Computed values

| Formula | Space group | System | Functional | Remark | Result |
|---|---|---|---|---|---|
| elementary step Ru(acac)3* → Ru(CH₃C(O)CHC(CH₂)O)(acac)2* + H* on Ru(0001) with 3.1 C₂H₅ nm⁻² preadsorbed | - | 1.59 nm² cell, acac: acetylacetonate | harmonic transition-state theory on r2SCAN+rVV10//rev-vdW-DF2 | the same calculation in rev-vdW-DF2 missed its lab check on clean surfaces' barriers; any barrier to entering the layer is left out; may be too fast, as any rise to the separated fragments isn't counted | decadic logarithm of the reactive sticking coefficient at 300 °C in the absence of blocking by the layer 0.0 |
| SiC | P6₃mc | He interstitial at the Si-core 90° basal Shockley partial dislocation, 4H polytype, Burgers vector 1/3⟨1-100⟩, line along ⟨11-20⟩, glide plane (0001), core structure: glide set, with the single-period reconstruction, one defect per 12.3 Å of line | dielectric-dependent r2SCAN hybrid on r2SCAN geometries | the same calculation in r2SCAN missed its lab check in Si; the clean core has a lower form, which was corrected for | defect–dislocation binding energy for q = 0, positive for attraction 0.61 eV |
| wurtzite GaN | P6₃mc | Zn_Ga-Mg_Ga associate, minimum-energy configuration at every charge state | r2SCAN meta-GGA | the pair may not be bound; not checked against measurements | defect relaxation volume in charge state -2 at EF = E_VBM 5.1 Å³; relaxation volume (charge state -2, electron reservoir at the CBM) -6.3 Å³; biaxial strain coefficient of the formation energy ((001) plane, tensile strain positive) in charge state -2, Fermi energy at the valence-band maximum -53 meV/%; dE_f/dε for uniaxial stress ∥ [100] (ε > 0 in tension, q = -2, EF = E_VBM, min. over orientations) -19 meV/%; max. dE_f/dε over orientations (uniaxial stress ∥ [100], tensile ε > 0, q = -2, EF = E_VBM) -16 meV/% |
| (2×2)-reconstructed GaAs(100) surface with singly H-capped As dimers | - | etch step *Ga + *AsH + HF(g) + HF(g) → *Ga-F + *AsH-H + HF(g) (HF splitting its H-F bond over Ga and AsH, with a second HF as the proton's relay), periodic surface cell, 1.28 nm² in area | transition-state theory on r2SCAN+rVV10 | not checked against measurements | log10 of the rate constant (s⁻¹) from the adsorbed state at 25 °C -3.4; log10 of the rate constant (s⁻¹) from the adsorbed state at 250 °C 3.2; log10 of the rate constant (s⁻¹) from the adsorbed state at 600 °C 6.8 |
| (101)-oriented alpha-cristobalite SiO₂ with a silanol number of 4.9 OH/nm2 (all single silanols) | - | reaction O-GaEt2* + H2O2 → O-GaEt(OEt)* + H2O (oxidant's insertion; following O-H* + GaEt3 → O-GaEt2* + C2H6; the grafted Ga is bonded to one O and one OH of the surface), simulation box cross-sectional area: 1.63 nm2 | r2SCAN+rVV10 | - | ΔZPE of adsorption prior to reaction 0.06 eV; change in zero-point energy from isolated reactants to isolated products -0.01 eV |
| amorphous In-Zn oxide (In:Zn = 2:1) | - | H atom (neighbours Zn at 1.97 Å (which has 5 O), In at 1.98 Å (5 O), Zn at 2.03 Å (4 O); nearest O at 2.47 and 2.54 Å) at interstitial H (charge -1; as H on metal; nearest metals Zn at 2.0 Å, In at 2.0 Å, Zn at 2.0 Å, Zn at 2.3 Å and Zn at 3.1 Å) | LAK on r2SCAN geometries | such values missed their lab check, which had only other elements; a learned potential made the glass; it may ionize in a larger cell; usually not the lowest form at this charge | quadrupolar coupling C_Q(²H) -0.030 MHz; asymmetry parameter of the nuclear quadrupole interaction 0.56 |
| Si0.5Ge0.5(100)-(2×1), with one Cl on each dimer atom | - | one impact of a neutral 50 eV Ar atom, incident at 55° from the normal, on a line that passes 1.64 Å from Cl 2.0 Å above the top and 1.44 Å from Cl 1.9 Å above the top, slab at 0 K | r2SCAN molecular dynamics | one trajectory, not a mean | max. Ar depth relative to the highest host atom (positive below, negative above) -2.70 angstrom; distance of closest approach between the projectile and any Cl atom 1.70 angstrom; distance of closest approach between the projectile and any Ge atom 2.99 angstrom; distance of closest approach between the projectile and any Si atom 2.85 angstrom; highest single-atom silicon recoil energy in the target 0.81 eV; highest single-atom germanium recoil energy in the target 2.23 eV |
| O_i defect in amorphous In-Ga-Zn oxide, cation ratio In:Ga:Zn = 3:1:2 | - | averaged across sites | r2SCAN meta-GGA | a learned potential made the glass; not checked against measurements; it may sooner change its charge at most sites; a lower hop is often missed | lowest single-hop barrier (charge 0, the O-O bond passes to another pair of O) 1.00 eV |
| monoclinic ZrO2 | P21/c | Se on O's site, on the O site with 3 Zr neighbours at a mean 2.09 Å, net spin 0 μB at charge 0 and 1 μB at charge -1 | HSE06 hybrid DFT | from an extrapolated curve; such values missed their lab check | energy released on relaxing charge state -1 from the equilibrium geometry of charge state 0 to its own 0.67 eV; Huang–Rhys S of the final charge state -1 after a vertical transition at the geometry of charge state 0 15 |
| hydroxyl-covered m-HfO₂(1̄11) with terminal OH at 2.3/nm², bridging OH at 2.3/nm² and H₂O at 2.3/nm² | - | C atom (in C5H7O2; bonded to H and 2 C) of reacted acetylacetone (enol) (split into C5H7O2 (on Hf) and H (on O)), 0.76 nm⁻² coverage | PBEsol ΔSCF on r2SCAN+rVV10 geometries | its lab check passed, but had no case like this; other products may be lower | C 1s BE (vs. E_vac of the adsorbate-free surface, one-point calibration to experiment) 289.09 eV |
| bare (111)-oriented rhodium surface | - | surface Rh atom (bonded to 9 Rh, and to Br of the adsorbate; level with the adsorbate-free surface's top heavy atom; one of 4 alike) beside intact adsorbed TiBr4, 1.01 nm⁻² coverage | RPBE ΔSCF on r2SCAN+rVV10 geometries | its lab check passed, but had no case like this; partly dissociated, with a bond stretched by over 18% | Rh 3d5/2 BE (vs. EF, one-point calibration to experiment) 306.84 eV; Rh 3d5/2 CLS relative to the substrate component -0.38 eV |
| gas-phase dissociation BMe2(SiMe3) → BMe2 + SiMe3 | - | - | B2GP-PLYP-D3(BJ)//ωB97X-D3(BJ) | not checked against measurements | BDE(0 K) 3.56 eV |
| Ir | Fm3̄m | free-standing [110] nanowire (d = 2.15 nm), 69 atoms/cell, 300 K, I ∥ wire axis, site-projected within atomic spheres | r2SCAN meta-GGA | - | ballistic conductance projected onto the under-coordinated atoms, normalised to the total 45.0 % |
| V_Si near the interface of SiO₂ on the 4H polytype of SiC, (11̄00) face | - | 5.5 Å inside the 4H-SiC as measured from interface 1, site with 4 bonds to C | HSE06 hybrid DFT | one site in one model; this method missed its lab check | E_vert(-1 → -2) − EV in 4H-SiC 2.88 eV; reorganisation energy released in charge state -2 after vertical charge transition from -1 0.37 eV; E_vert(-2 → -1) − EV in 4H-SiC 2.15 eV; reorganisation energy released in charge state -1 after vertical charge transition from -2 0.36 eV; mass-weighted displacement ΔQ between charge states -1 and -2 1.0 amu^½ Å |
| luzonite Ga₀.₇₅Al₀.₂₅As | - | Li_Al defect, ordered alloy | HSE06 hybrid DFT | a further charge may be stable | maximum stable charge state 0.00 e; lowest thermodynamically stable charge state -2 e |
| amorphous phase of In-Ga-Zn-O with 1:2:1 cation stoichiometry | - | O atom (neighbours Zn at 1.92 Å (which has 3 O), Ga at 2.00 Å (4 O), Zn at 2.10 Å (5 O), In at 2.11 Å (4 O); 2.46 Å from the defect) at an O vacancy holding one H (charge +1; as H on metal; the missing O was bonded to 1 In, 1 Ga and 1 Zn; nearest metals Ga at 1.8 Å, Zn at 2.3 Å, In at 2.6 Å, Ga at 3.2 Å and Zn at 3.3 Å) | LAK ΔSCF on r2SCAN geometries | not checked against measurements; a learned potential made the glass; without the cell's charged background, about 0.2 eV higher per unit of positive charge | EB(O 1s) − ⟨EB(O 1s, defect-free film)⟩ 0.61 eV |
| (0001)-oriented β-Si₃N₄ covered by NH₂ and NH species at respective areal densities of 6.0 and 6.0 per nm² | - | etch step (*N)Si(OH)3 + H2O(g) + H2O(g) → *NH + H2O(g) + Si(OH)4(g) (H2O breaking the last Si-N back bond, with a second H2O as the proton's relay; once the site has reacted with 2 H2O), simulation box with 1.50 nm² in-plane area | HSE06-D3(BJ)//r2SCAN+rVV10 | not checked against measurements | co-adsorption energy of the two reactant molecules (negative if bound) -1.21 eV; ΔE_rxn with reactants and products at infinite separation 0.01 eV; energy change on forming the adsorbed products from the separated reactants -1.50 eV; desorption energy E_des of both gas-phase products 1.51 eV |
| Al(CH₃)₂I/D0_23-ZrAl₃(110) (Al-terminated) | - | - | optB88-vdW//rev-vdW-DF2 | the same calculation in rev-vdW-DF2 missed its lab check; some starts fell apart, so it may be short-lived | surface binding energy of the adsorbate, Eb (negative if bound) -1.44 eV; formation energy (reference phases: Al(s), CH₄(g), HI(g), H₂(g)) -1.37 eV |
| gaseous Ru(NH2)(CO)2 | - | name: amidodicarbonylruthenium | ωB97M-V//ωB97X-D3(BJ) | not checked against measurements; a ground state's spin is unsure | adiabatic ionization energy (AIE) 7.83 eV |
| hydroxylated α-Al2O3(0001), with 15.3 bridging OH per nm² | - | C atom (in C5H5Ni; bonded to H, 2 C and Ni; one of 5 alike) of the adsorbed product of the step O-H* + NiCp2 → O-Ni(C5H5)* + CpH, coverage 0.73 per nm² | r2SCAN ΔSCF on r2SCAN+rVV10 geometries | not checked against measurements; the product may have lower forms | C 1s BE shift from C with 4 bonded H neighbors in CH₄ vapor -2.30 eV; initial-state contribution to the C 1s core-level shift relative to C bonded to 4 H in gas-phase CH₄ 0.03 eV; C 1s final-state shift (screening part only) vs. C bonded to 4 H in CH₄(g) -2.33 eV |
| InGaZnO₄ | P2/m | V_Zn-W_In associate, Ga and Zn ordered in rows, charge 0, spin 1/2, on the In site with 6 O at a mean 2.19 Å, about C1 symmetry, nucleus: Zn with 5 O at 1.96 to 2.18 Å, 3.19 Å from the atom with the most spin | r2SCAN on HSE06 geometries | sensitive to the k-mesh; rough, as it's sensitive to the k-mesh; the isotropic part lacks core polarization | isotropic part of the zinc-67 hyperfine coupling 29.3 MHz; axial hyperfine parameter b(⁶⁷Zn) (where A∥ = a + 2b) 0.24 MHz |
| oxygen interstitial close to the amorphous Al₂O₃/amorphous InGa₃Zn₂O₈ interface | - | on the a-InGa₃Zn₂O₈ side, 0.2 Å from interface 1, bonds: 1 O at charge +2, 2 Ga and 2 Zn at charge -2 | HISS | one site in one model; includes a wider rearrangement of the stack; the defect moves or rebonds away from this site; the same calculation in HSE06 missed its lab check | Fermi level above the amorphous InGa₃Zn₂O₈ VBM at which charge states +1 and 0 have equal formation energy 2.09 eV |
| diamond cubic Si | - | Nᵢ-Sb_Si associate, minimum-energy configuration at every charge state | HSE06 hybrid DFT | - | lowest eigenvalue of the elastic dipole tensor in charge state +2, with the Fermi level at the VBM (positive for lattice expansion) 0.0 eV; median eigenvalue of Pij for q = +2 and EF = Ev (positive = lattice expansion) 13.3 eV; P1 in the +2 charge state for EF = Ev (elastic dipole principal values ordered P1 ≥ P2 ≥ P3, positive for dilatation of the crystal) 20.9 eV |
| O/W(110) (2×1), 0.5 ML in threefold hollow sites | - | band of the umbrella of CH3 bonded to N (mixed with the antisymmetric deformation of CH3 bonded to N; 2 modes per cell) at the reacting site after the step SiMe3(NMe2) → SiMe3* + NMe2*, computational cell 1.1 nm² in area | r2SCAN+rVV10 | such values missed their lab check in r2SCAN+rVV10; the product may have lower forms | intensity-weighted mean harmonic frequency 1398 cm^-1; harmonic vibrational frequency upon H-to-D isotopic substitution 1014 cm^-1 |